HSE06 gives NiAs-type aluminum phosphide (P63/mmc) (at p = 2 GPa) (remark: without LO-TO splitting) a top zone-centre optical mode of 471 cm-1.

r²SCAN predicts that TiMoGeC3 (P3m1) (on the lattice of TiMoSiC3) (remark: without LO-TO splitting) has a top zone-centre optical mode of 814 cm-1.

PBEsol predicts that Sr2LaNbO6 (Fm-3m) (remark: without LO-TO splitting) has a top zone-centre optical mode of 835 cm-1.

PBEsol predicts that Mg3NSb (Pm-3m) (at p = 6 GPa) (remark: without LO-TO splitting) has a top zone-centre optical mode of 517 cm-1.

PET-MAD-S 1.6 (machine-learned potential) gives In4AlAs5 (Imm2) (remark: without LO-TO splitting) a top zone-centre optical mode of 340 cm-1.

r²SCAN predicts that Al8P4As3Sb (P3m1) (-0.75% uniaxial strain along [11-20]) (remark: without LO-TO splitting) has a top zone-centre optical mode of 467 cm-1.

LDA gives GaAl2Sb3 (Immm) (remark: without LO-TO splitting) a top zone-centre optical mode of 235 cm-1.

r²SCAN predicts that Sr2RuGa (R3m) (at 1.5 GPa) (remark: without LO-TO splitting) has a top zone-centre optical mode of 257 cm-1.

r²SCAN+D3(BJ) predicts that K2LuInO4 (P2/m) (remark: without LO-TO splitting) has a top zone-centre optical mode of 526 cm-1.

PET-OMAD-S (machine-learned potential) gives CsKS (P4/nmm) (remark: without LO-TO splitting) a top zone-centre optical mode of 183 cm-1.

PBEsol predicts that Rb2Mg2PSb (P4mm) (remark: without LO-TO splitting) has a top zone-centre optical mode of 294 cm-1.

r²SCAN+rVV10 predicts that Sc3BiSe4Te2 (Cm) (remark: without LO-TO splitting) has a top zone-centre optical mode of 275 cm-1.

GFN1-xTB (tight binding) gives Sn11C (P3m1) (remark: without LO-TO splitting) a top zone-centre optical mode of 594 cm-1.

PET-MAD-S 1.6 (machine-learned potential) predicts that TiAlTa2C4 (P2/m) (remark: without LO-TO splitting) has a top zone-centre optical mode of 775 cm-1.

r²SCAN gives PtAl4 (R-3m) (remark: without LO-TO splitting) a top zone-centre optical mode of 378 cm-1.

r²SCAN predicts that Zr2TiPt3GeSi2 (Imm2) (shear strain of +2.25% between the [010] and [001] directions) (remark: without LO-TO splitting) has a top zone-centre optical mode of 341 cm-1.